Simulation summary

According to a fit to the RPA's screening (on r2SCAN's bands), V2W3O14 (space group Cm) has a screening wavenumber of 1.27 Å⁻¹.
At the a fit to the RPA's screening (on r2SCAN's bands) level, V2W8Mo2O35 (space group P-1) shows a screening wavenumber of 1.28 Å⁻¹.
According to a fit to the RPA's screening (on r2SCAN's bands), CsNO2 (space group P3_121) has a screening wavenumber of 1.33 Å⁻¹.
According to a fit to the RPA's screening (on r2SCAN's bands), TlSb3(N3)12 (space group P1) has a screening wavenumber of 1.26 Å⁻¹.
According to a fit to the RPA's screening (on r2SCAN's bands), BiTeO4 (space group Cc) has a screening wavenumber of 1.35 Å⁻¹.
According to a fit to the RPA's screening (on r2SCAN's bands), In12Ga11Sn2P23 (space group Pmm2) has a screening wavenumber of 1.20 Å⁻¹.
According to a fit to the RPA's screening (on r2SCAN's bands), LuBeAlO4 (space group Pnma) has a screening wavenumber of 1.47 Å⁻¹.
At the a fit to the RPA's screening (on r2SCAN's bands) level, Si3CO4 (space group C2/c) shows a screening wavenumber of 1.33 Å⁻¹.
According to a fit to the RPA's screening (on r2SCAN's bands), HgZn3Te4 (space group Pmn2_1) has a screening wavenumber of 1.16 Å⁻¹.
According to a fit to the RPA's screening (on r2SCAN's bands), ThHf2S6 (space group P-31m) has a screening wavenumber of 1.28 Å⁻¹.
At the a fit to the RPA's screening (on r2SCAN's bands) level, Cs2BaCaH6 (space group Fm-3m) shows a screening wavenumber of 1.15 Å⁻¹.
According to a fit to the RPA's screening (on r2SCAN's bands), double perovskite Ca3WO6 has a screening wavenumber of 1.41 Å⁻¹.